Computed values

crystal & symmetry & case & theory & remark & result \\
\hline
an isolated pair of neutral Ti and Cs atoms & - & lowest electronic state found, the interaction energy over the bare nuclei's repulsion & scalar-relativistic r2SCAN & not checked against measurements & screening function at an interatomic distance of 0.3 Å 0.133; screening function at an interatomic distance of 0.35 Å 0.105; screening function at an interatomic distance of 0.4 Å 0.0845; screening function at an interatomic distance of 0.45 Å 0.0693; screening function at an interatomic distance of 0.5 Å 0.0565; screening function at an interatomic distance of 0.6 Å 0.0374 \\
gas-phase reaction Ru(CO)4(PH3) → Ru(CO)3(PH3) + CO & - & - & a collision-limit estimate on r2SCAN-D4//PBE0-D3(BJ) & not checked against measurements & log10 of an upper bound on the high-pressure rate constant in s⁻¹ at 200 °C 1.5; log10 of an upper bound on the high-pressure rate constant in s⁻¹ at 300 °C 4.3; log10 of an upper bound on the high-pressure rate constant in s⁻¹ at 400 °C 6.3 \\
bare Ru(0001) surface & - & full inhibitor layer of aniline (bound by aniline → C6H6N* + ½ H2), 1.57 nm² surface unit cell, packing density 1.9 molecules/nm² & RPBE//r2SCAN+rVV10 & r2SCAN+rVV10 missed its lab check on layers' densities and losses & average ΔE of reaction per molecule -0.24 eV; ΔE$_{r}$ of re-attaching the weakest-held molecule 0.10 eV \\
Sn$_{2}$CuLi$_{2}$ & I4$_{1}$/amd, #141 & cell and coordinates from the r²SCAN meta-GGA & r2SCAN & - & a-axis ρ₀λ figure of merit in the constant-mean-free-path approximation 15.8 ×10⁻¹⁶ Ω m²; ρλ along the c axis at constant λ 19.6 ×10⁻¹⁶ Ω m²; ρλ (constant λ, from direction-averaged σ) 16.9 ×10⁻¹⁶ Ω m² \\
reaction H$_{2}$O + Sc(OH)$_{2}$(OScF$_{2}$(H$_{2}$O))(H$_{2}$O) → ScF$_{2}$(OH)(H$_{2}$O) + Sc(OH)$_{3}$(H$_{2}$O) in water & - & non-ionized species at 1 mol·L⁻¹ in pure water, solvent not modeled explicitly & r2SCAN-D4/SMD//B3LYP-D4 & checked against only a few measurements & free energy of reaction ΔG$_{r}$ (T = 25 °C) 36.0 kJ/mol \\
Zn substituting for Sn in free-standing monolayer 1T-SnS$_{2}$ & - & - & r2SCAN+rVV10 & a lower bound, as the guest's own compounds aren't counted; not checked against measurements & formation energy E$_{f}$ of the neutral defect in the Sn-rich limit, relative to hcp Zn 1.68 eV; formation energy E$_{f}$ of the neutral defect in the S-rich limit, relative to hcp Zn 0.30 eV \\
planar-constrained hexagonal h-AlN with 4.17% of the cations replaced by B & - & in-plane lattice fixed to that of wurtzite (0001) at +1% biaxial strain, one Al$_{46}$B$_{2}$N$_{48}$ special quasirandom structure & r2SCAN & not checked against measurements & energy difference from the wurtzite film, E − E$_{film}$(wurtzite) 362.5 meV per formula unit \\
Zn in place of one Mo atom 4.6 Å below the Si-terminated hexagonal MoSi2(10-11) surface & - & - & rev-vdW-DF2 & - & Zn height above the topmost atoms of the clean surface -4.53 Å; distance of Zn from the ideal lattice position 0.05 Å; shortest Zn–Si distance 2.59 Å; shortest Zn–Mo distance 3.09 Å; Bader effective charge of Zn 0.28 e; maximal displacement magnitude among host atoms 0.17 Å \\